[SevenNet-0 (machine-learned potential)] tetragonal Cr3WNb4N4 (space group P4mm, No. 99), Vac(Nb)^{0} (site 2 of 4), 48-atom cell, chemical potentials of the pure elements: formation enthalpy = 2.87 eV
[DFT (PBEsol)] hexagonal InNi6Sb (space group P-6m2, No. 187), H(i)^{0}, 24-atom cell, chemical potentials of the pure elements: formation enthalpy = -0.42 eV
[r2SCAN meta-GGA] tetragonal NiCo2ScC (space group P4/mmm, No. 123), Co(Ni)^{0}, 30-atom cell, chemical potentials of the pure elements: formation enthalpy = 0.17 eV
[DFT (PBEsol)] monoclinic ordered Ga0.2Al0.8N (space group Cm, No. 8), Vac(N)^{0} (site 5 of 5), 50-atom cell, chemical potentials of the pure elements: formation enthalpy = 5.87 eV
[DFT (PBEsol)] tetragonal VTiC (space group I-4m2, No. 119), Va(C)^{0} (next to 4 Ti and 2 V), 30-atom cell, chemical potentials of the pure elements: formation enthalpy = 2.35 eV
[DFT (PBEsol)] hexagonal Mo2NbTiN4 (space group P-6m2, No. 187), Vac(Nb)^{0}, 32-atom cell, chemical potentials of the pure elements: formation enthalpy = 4.10 eV
[HSE06 hybrid DFT] hexagonal NiFrBr3 (space group P6_3/mmc, No. 194), Vac(Fr)^{0}, 30-atom cell, chemical potentials of the pure elements (remark: doubtful: it includes the strain energy of another functional's geometry): formation enthalpy = 5.14 eV
[TM] rhombohedral ZnNiIrSr (space group R3m, No. 160), Ni(i)^{0}, 32-atom cell, chemical potentials of the pure elements (remark: doubtful: it includes the strain energy of another functional's geometry): formation enthalpy = 1.26 eV
[MACE-MPA-0 (machine-learned potential)] monoclinic Pb7Se4Te3 (space group Cm, No. 8), Te(i)^{0}, 42-atom cell, chemical potentials of the pure elements: formation enthalpy = 1.70 eV
[LAK] tetragonal Pd9ZrSb2 (space group P4/mmm, No. 123), Zr(Sb)^{0}, 24-atom cell, chemical potentials of the pure elements (remark: doubtful: it includes the strain energy of another functional's geometry): formation enthalpy = -1.58 eV
[AM05] monoclinic InSeS (space group P2_1/c, No. 14), H(i)^{0}, 24-atom cell, chemical potentials of the pure elements (remark: doubtful: it includes the strain energy of another functional's geometry): formation enthalpy = 0.41 eV
[DFT-LDA] hexagonal Al2Cu3Y (space group P6/mmm, No. 191), Vac(Cu)^{0}, 36-atom cell, chemical potentials of the pure elements (remark: doubtful: it includes the strain energy of another functional's geometry): formation enthalpy = 1.61 eV
[DFT-LDA] trigonal Ge4Si5C3 (space group P3m1, No. 156), Vac(C)^{0} (site 2 of 3), 36-atom cell, chemical potentials of the pure elements (remark: doubtful: it includes the strain energy of another functional's geometry): formation enthalpy = 0.91 eV
[HSE06 hybrid DFT] cubic Ta3Ba4LiO12 (space group Im-3m, No. 229), H(i)^{0}, 40-atom cell, chemical potentials of the pure elements (remark: doubtful: it includes the strain energy of another functional's geometry): formation enthalpy = 1.70 eV
[DFT (PBEsol)] tetragonal ZnPdPtSc (space group I-4m2, No. 119), Vac(Sc)^{0}, 32-atom cell, chemical potentials of the pure elements: formation enthalpy = 3.30 eV
[BLYP] monoclinic Ga7Ag2Sr3 (space group C2/m, No. 12), Vac(Ga)^{0} (7-fold site), 36-atom cell, chemical potentials of the pure elements (remark: doubtful: it includes the strain energy of another functional's geometry): formation enthalpy = 0.42 eV
[r²SCAN+rVV10] rhombohedral Bi2PbS4 (space group R-3m, No. 166), Pb(Bi)^{0}, 28-atom cell, chemical potentials of the pure elements: formation enthalpy = 0.40 eV
[PET-OMat-S (machine-learned potential)] cubic Ir7Ta (space group Fm-3m, No. 225), C(i)^{0}, Ta-rich limit, 32-atom supercell: formation enthalpy = 2.05 eV
[r2SCAN meta-GGA] SrCo2N2 (space group I4/mcm), neutral B interstitial, 30-atom cell, from the pure elements: formation enthalpy = 1.08 eV
[r²SCAN+SOC] triclinic Sn3Au8Ca3 (space group P-1, No. 2), Vac(Au)^{0} (10-fold site), 28-atom cell, chemical potentials of the pure elements (remark: doubtful: it includes the strain energy of another functional's geometry): formation enthalpy = 0.70 eV
[revTPSS] trigonal FeAcNaH6 (space group P3m1, No. 156), Vac(Ac)^{0}, 54-atom cell, chemical potentials of the pure elements (remark: doubtful: it includes the strain energy of another functional's geometry): formation enthalpy = 5.56 eV
[HSE06 hybrid DFT] hexagonal Al2Pt3La (space group P6/mmm, No. 191), Vac(La)^{0}, 36-atom cell, chemical potentials of the pure elements (remark: doubtful: it includes the strain energy of another functional's geometry): formation enthalpy = 2.99 eV
[r²SCAN+D3(BJ)] trigonal PtSnSSe3 (space group P3m1, No. 156), Vac(Sn)^{0}, 24-atom cell, chemical potentials of the pure elements: formation enthalpy = 4.68 eV
[r²SCAN+SOC] monoclinic TaSe4 (space group C2/c, No. 15), Ar(i)^{0}, Se-rich limit, 30-atom supercell (remark: doubtful: it includes the strain energy of another functional's geometry): formation enthalpy = 1.98 eV